At the transition-state theory on r²SCAN+rVV10 (no better than guessing on published processes) level, the initial uptake of bis(cyclopentadienyl)dimethylhafnium with no inhibitor on bare Cu(111) versus amorphous HfO2 with 6.7 OH per nm² (precursor at 10 Pa) (remark: this method missed its lab check on sticking probabilities; first steps on ideal surfaces, not a film's selectivity; one patch of a glass that a learned potential made; the limits are for a further step that takes 1 s or no time; this approach missed its lab check on selectivity; uptake on Cu(111) may be too high) shows a lower limit of log10 of the uptake rate on Cu(111) over that on HfO2 (150 °C) of -5.5, a lower limit of log10 of the uptake rate on Cu(111) over that on HfO2 (250 °C) of -5.7, a lower limit of log10 of the uptake rate on Cu(111) over that on HfO2 (350 °C) of -4.6, a upper limit of log10 of the uptake rate on Cu(111) over that on HfO2 (150 °C) of -0.8, a upper limit of log10 of the uptake rate on Cu(111) over that on HfO2 (250 °C) of -0.5 and a upper limit of log10 of the uptake rate on Cu(111) over that on HfO2 (350 °C) of -0.3.